## Ag2PdO2 (Immm, #71), (010) face, 9.0 Å film
r²SCAN results
E_surf: 0.93 J m-2

## cubic perovskite strontium metasilicate, neutral Sr-on-Si antisite defect, 40-atom cell
r²SCAN results
remark: doubtful
M_tot per cell: 1.998 μB

## SiGe3S8 (P1, #1)
r2SCAN+D3(BJ) results
directionally averaged hole effective mass (harmonic mean): 1.456 mₑ
modulus of rigidity (Hill average): 9.32 GPa
isotropic Young's modulus in the Voigt–Reuss–Hill (VRH) scheme: 23.68 GPa
mixing energy relative to SiS2 and GeS2 in the P21/c structure: 0.796 meV atom⁻¹
Poisson's ratio (Voigt–Reuss–Hill average): 0.270

## LiFePb2O6 (R3, #146), neutral Li-on-Pb antisite defect (site 1 of 2), 40-atom cell
AM05 results
remark: doubtful: the result may owe much to the strain of another method's geometry
average DOS within approximately ±0.4 eV of the Fermi level: 0.290 states/eV per atom
spin polarisation near the Fermi level: -79.59 %
M_tot per cell: 7.284 μB
largest local magnetic moment (spin contribution): 1.737 μB

## Ti4In2C (I41/amd, #141), (001) face, 6.4 Å film
r²SCAN results
average DOS within approximately ±0.2 eV of the Fermi level: 0.885 states/eV per atom

## PtSi2 (Pnnm, #58)
TM results
remark: doubtful: it includes the strain energy of another functional's geometry
formation energy per atom: -0.45 eV atom⁻¹

## CdZn7S6Te2 (P3m1, #156)
r²SCAN results
formation energy per atom: -0.80 eV atom⁻¹

## strontium pyrotantalate (C2/m, #12), Cl replacing O (3-fold site), 1 in 21
vdW-DF-cx results
M_tot per cell: 1 μB

## potassium tantalate (Cmmm, #65), neutral H interstitial, 30-atom cell, from the pure elements
PBEsol results
defect formation enthalpy ΔHf: 0.92 eV

## Au6Ag2In (C2/m, #12), (001) face, 8.2 Å film
HISS results
average DOS within approximately ±0.2 eV of the Fermi level: 0.268 states/eV per atom

## Ti2WTa2C5 (R3m, #160), neutral C self-interstitial, 40-atom cell
optB88-vdW results
average DOS within approximately ±0.4 eV of the Fermi level: 0.266 states/eV per atom

## Ti2NiAu (P4mm, #99), Cu replacing Ni, 1 in 8
r²SCAN results
average DOS within approximately ±0.4 eV of the Fermi level: 0.777 states/eV per atom